Computed values

1. substitutional F on the O site in amorphous In-Ga-O (In:Ga = 2:1), former O site (4 × In, originally 2.08, 2.14, 2.15, 2.40 Å), EF at CB edge, vs. 1/2 F₂ and 1/2 O₂: DFT-r2SCAN (remark: a learned potential made the glass; not checked against measurements; one site in one model; in a larger cell the conduction band may take its electrons) formation energy of the defect in the -1 charge state 1.66 eV